First-principles data

ωB97M-V//r²SCAN+rVV10 run on SiH2(NHtBu)2 adsorbed on Si(111), with one H on each top Si atom, intact molecule, surface coverage 0.65 nm^-2 (remark: not checked against measurements) finished: adsorption energy, defined as E(adsorbate/surface) − E(surface) − E(free adsorbate) = -0.60 eV
rev-vdW-DF2//r²SCAN+rVV10 run on MgCp2 adsorbed on hydroxylated wurtzite ZnO(10-10), with 3.0 terminal OH, 3.0 bridging OH and 3.0 H2O per nm², intact molecule, surface coverage 0.75 nm^-2 (remark: not checked against measurements; partly dissociated, with a bond stretched by over 18%; the gap nearly closes, so it's sensitive to the cell and method; a bond of the surface opens) finished: adsorption energy, defined as E(adsorbate/surface) − E(surface) − E(free adsorbate) = -1.09 eV
ωB97M-V//r²SCAN+rVV10 run on Sn(NMe2)4 adsorbed on 4H-SiC(0001), with one OH on each top Si atom, intact molecule, surface coverage 1.02 nm^-2 (remark: not checked against measurements; an idealized termination) finished: adsorption energy, defined as E(adsorbate/surface) − E(surface) − E(free adsorbate) = -0.97 eV
r²SCAN+rVV10 run on EtOH adsorbed on bare TiN(100), intact molecule, surface coverage 0.86 nm^-2 (remark: this method missed its lab check) finished: adsorption energy, defined as E(adsorbate/surface) − E(surface) − E(free adsorbate) = -0.90 eV
RPA+rSE@PBEsol//r²SCAN+rVV10 run on HCl precursor or reactant on an unpassivated β-Si3N4(0001) surface, intact molecule, surface coverage 0.67 nm^-2 (remark: not checked against measurements; the surface is metastable, as it has a lower form; at best metastable, as a reacted form is lower in r2SCAN+rVV10) finished: adsorption energy, defined as E(adsorbate/surface) − E(surface) − E(free adsorbate) = -0.67 eV
rev-vdW-DF2 run on (2,4-dimethylpentadienyl)(ethylcyclopentadienyl)ruthenium adsorbed on bare Mo(110), coverage 0.89 per nm², intact (remark: the same calculation in r2SCAN+rVV10 missed its lab check; partly dissociated, with a bond stretched by over 18%) finished: adsorption energy, defined as E(adsorbate/surface) − E(surface) − E(free adsorbate) = -3.19 eV
RPBE-D3//r²SCAN+rVV10 run on W(NtBu)2(NMe2)2 adsorbed on dried amorphous SiO2, with strained, exposed Si and 1.4 free OH per nm², intact molecule, surface coverage 0.34 nm^-2 (remark: the same calculation in r2SCAN+rVV10 missed its lab check; one small patch, and a learned potential made the glass; the surface is metastable, as it has a lower form) finished: adsorption energy, defined as E(adsorbate/surface) − E(surface) − E(free adsorbate) = -2.68 eV
HSE06-D3//r²SCAN+rVV10 run on acetylacetone (enol) adsorbed on chlorinated rutile TiO2(110), with 2.6 terminal Cl and 2.6 bridging Cl per nm², intact molecule, surface coverage 0.87 nm^-2 (remark: not checked against measurements; depends on the slab's thickness) finished: adsorption energy, defined as E(adsorbate/surface) − E(surface) − E(free adsorbate) = -1.61 eV
r²SCAN+rVV10//rev-vdW-DF2 run on Si2Cl6_ad on the mixed Ni–Si termination of NiSi(111) already covered by Si adatoms at an areal density of 2.6 nm⁻², in-plane cell area 1.16 nm² (remark: the same calculation in rev-vdW-DF2 missed its lab check on clean surfaces) finished: energy of adsorption (negative = exothermic) = -0.55 eV, ΔΔE_ads vs. clean surface (positive = weaker binding) = 0.03 eV
r²SCAN+rVV10 run on HCOOH adsorbate on hydroxylated monoclinic HfO2(-111) with surface densities of 2.3 nm⁻² terminal OH, 2.3 nm⁻² bridging OH and 2.3 nm⁻² H2O, intact molecule, surface coverage 0.76 nm^-2 (remark: not checked against measurements; at best metastable, as a reacted form is lower in r2SCAN+rVV10) finished: adsorption energy, defined as E(adsorbate/surface) − E(surface) − E(free adsorbate) = -1.32 eV
RPBE//rev-vdW-DF2 run on NO* on Ru(10-15) (remark: the same calculation in rev-vdW-DF2 missed its lab check) finished: energy of adsorption (negative = exothermic) = -2.26 eV, formation energy taking NH3(g), H2O(g) and H2(g) as reference states = 1.84 eV
RPBE//rev-vdW-DF2 run on atomic Zn adsorbed on Ir(111) (remark: the same calculation in rev-vdW-DF2 missed its lab check) finished: energy of adsorption (negative = exothermic) = -1.26 eV, E_form relative to bulk Zn = -0.54 eV